Computed values

crystal; space group; method; result; experiment
La6BO6N3; Cmcm; DFT (r2SCAN); "ρ 6.48 g/cc; E_compound − E_competing phases -19 meV/atom; E_coh per atom 6.74 eV/atom"; density 6.437 g/cm³ (orthorhombic, calculated from X-ray cell)
BaZn; Pm-3m; DFT (r2SCAN); "ρ 4.96 g/cc; E_compound − E_competing phases 31 meV/atom; E_coh per atom 1.91 eV/atom; density of states at the Fermi level 0.72 per eV per atom"; -
Ba4Ga3Si; Amm2; optB86b-vdW; "ρ 4.90 g/cc; E_compound − E_competing phases 37 meV/atom; density of states at the Fermi level 1.10 per eV per atom"; -
CoNiSi4; R-3m; DFT (r2SCAN); "ρ 5.04 g/cc; E_compound − E_competing phases -26 meV/atom; E_coh per atom 5.09 eV/atom; density of states at the Fermi level 0.17 per eV per atom"; -
PrZrIr; P4/nmm; DFT (r2SCAN); "ρ 9.56 g/cc; E_compound − E_competing phases -30 meV/atom; density of states at the Fermi level 1.05 per eV per atom"; -
Sm4O4Se3; Amm2; r2SCAN+rVV10; "ρ 7.19 g/cc; E_compound − E_competing phases -15 meV/atom"; Sm4O4Se3 (phase not stated): density 7.22 g/cm³ (X-ray density)
Ga8SiO14; Pmc2_1; DFT (r2SCAN); "ρ 4.66 g/cc; E_compound − E_competing phases 91 meV/atom; E_coh per atom 5.04 eV/atom"; -
PbSnSe2; R-3m; r2SCAN+rVV10; "ρ 7.20 g/cc; E_compound − E_competing phases 26 meV/atom; E_coh per atom 3.54 eV/atom; density of states at the Fermi level 0.00 per eV per atom"; -
MnAuSe4; P2/m; DFT (r2SCAN); "ρ 6.75 g/cc; E_compound − E_competing phases 31 meV/atom; E_coh per atom 3.14 eV/atom; density of states at the Fermi level 0.23 per eV per atom"; -
joegoldsteinite (manganese thiochromite); -; DFT (r2SCAN); "ρ 3.70 g/cc; E_compound − E_competing phases -26 meV/atom; E_coh per atom 4.25 eV/atom"; -
Sc2Zr3N4; P-3m1; DFT (r2SCAN); "ρ 5.78 g/cc; E_coh per atom 6.71 eV/atom; density of states at the Fermi level 0.266 per eV per atom"; -
ordered ZnTe0.8S0.2; Imm2; r2SCAN+rVV10; "ρ 5.52 g/cc; E_compound − E_competing phases 30 meV/atom; E_coh per atom 2.74 eV/atom"; -
LaRu2C2; I4/mmm; DFT (r2SCAN); "ρ 8.26 g/cc; E_compound − E_competing phases 162 meV/atom; E_coh per atom 6.42 eV/atom; density of states at the Fermi level 0.42 per eV per atom"; -
Sr3Nb6O11; P-3m1; r2SCAN+rVV10; "ρ 5.95 g/cc; E_compound − E_competing phases 149 meV/atom; E_coh per atom 6.59 eV/atom"; -
PaV3O6; R3; r2SCAN+U; "ρ 6.80 g/cc; E_compound − E_competing phases 39 meV/atom"; -
HoPt2Si; Pnma; DFT (r2SCAN); "ρ 14.06 g/cc; E_compound − E_competing phases -7 meV/atom; density of states at the Fermi level 0.36 per eV per atom"; -
Sc3BSb; Pm-3m; DFT (r2SCAN); "ρ 4.48 g/cc; E_compound − E_competing phases 59 meV/atom; E_coh per atom 4.90 eV/atom; density of states at the Fermi level 0.51 per eV per atom"; -
Gd3AlO; Pm-3m; r2SCAN+rVV10; "ρ 7.91 g/cc; E_compound − E_competing phases 0 meV/atom; E_coh per atom 5.36 eV/atom; density of states at the Fermi level 0.35 per eV per atom"; -
CaNiGe2; Cmcm; DFT (r2SCAN); "ρ 5.56 g/cc; E_compound − E_competing phases -12 meV/atom; E_coh per atom 4.19 eV/atom; density of states at the Fermi level 0.42 per eV per atom"; -
Mg2InSbN4; Pmn2_1; DFT (r2SCAN); "ρ 5.09 g/cc; E_compound − E_competing phases 7 meV/atom; E_coh per atom 3.89 eV/atom"; -
SrErCd4; P6/mmm; DFT (r2SCAN); "ρ 7.26 g/cc; E_compound − E_competing phases -13 meV/atom; density of states at the Fermi level 0.45 per eV per atom"; -
Mg2NF; I41/amd; DFT (r2SCAN); "ρ 3.10 g/cc; E_compound − E_competing phases 4 meV/atom; E_coh per atom 4.29 eV/atom"; density 3.07 g/cm³ (tetragonal, X-ray density, powder X-ray diffraction)
ZrTe3 (zirconium tritelluride); P2_1/m; r2SCAN+rVV10; "ρ 6.67 g/cc; E_compound − E_competing phases -16 meV/atom; E_coh per atom 4.20 eV/atom; density of states at the Fermi level 0.30 per eV per atom"; density 6970 kg/m³
Pr2Ir3Si5; Ibam; DFT (r2SCAN); "ρ 9.59 g/cc; E_compound − E_competing phases -25 meV/atom; density of states at the Fermi level 0.33 per eV per atom"; -